We ran r2SCAN on tetragonal Mg$_{5}$Tl$_{2}$In$_{12}$Si$_{5}$As$_{4}$P$_{20}$ in I$\bar{4}$, no. 82 and found that its net spin moment is 0.00 μB/atom.
When Ir2Si in Fm-3m is calculated with r2SCAN, the net spin moment is 0.00 μB/atom.
We ran r2SCAN on TiSnF6 in P213 and found that its net spin moment is 0.00 μB/atom.
When Sr5Pt2CuAgSb4Cl2 in P3m1 is calculated with r²SCAN+rVV10, the net spin moment is 0.00 μB/atom.
When orthorhombic Gd$_{2}$Zr$_{2}$O$_{7}$ in Amm2, no. 38 is calculated with r2SCAN, the net spin moment is 0.00 μB/atom.
We ran r2SCAN on orthorhombic SmScS$_{3}$ in Pnma, no. 62 (remark: 4f moments left out) and found that its net spin moment is 0.00 μB/atom.
When NaTaW₃O₁₂ in C2/c is calculated with HSE06, the net spin moment is 0.00 μB/atom.
We ran r2SCAN on rhombohedral Sr$_{3}$BiVO$_{8}$ in R3m, no. 160 and found that its net spin moment is 0.00 μB/atom.
When Cd2Sb2AsI in C2/c is calculated with r²SCAN+rVV10, the net spin moment is 0.00 μB/atom.
We ran r2SCAN on triclinic MgZn$_{5}$Ti$_{12}$O$_{30}$ in P1, no. 1 and found that its net spin moment is 0.00 μB/atom.
When hexagonal W$_{6}$Re$_{2}$AuC$_{7}$ in P$\bar{6}$m2, no. 187 is calculated with r2SCAN, the net spin moment is 0.00 μB/atom.
When monoclinic W$_{4}$Mo$_{4}$Re$_{3}$Si$_{22}$ in C2/m, no. 12 is calculated with r2SCAN, the net spin moment is 0.00 μB/atom.
We ran r2SCAN on monoclinic NaBa$_{6}$GdZr$_{2}$Ti$_{6}$O$_{24}$ in Cm, no. 8 (remark: the magnetic order is undecided) and found that its net spin moment is 0.17 μB/atom.
When hexagonal Sc$_{2}$Zr$_{3}$Pb$_{2}$B$_{8}$ in P$\bar{6}$m2, no. 187 is calculated with PBEsol, the net spin moment is 0.00 μB/atom.
We ran HSE06 on rhombohedral Ca$_{2}$MgTeO$_{6}$ in R3, no. 146 and found that its net spin moment is 0.00 μB/atom.
When rhombohedral Eu$_{6}$TeO$_{12}$ in R$\bar{3}$, no. 148 is calculated with r2SCAN, the net spin moment is 1.89 μB/atom.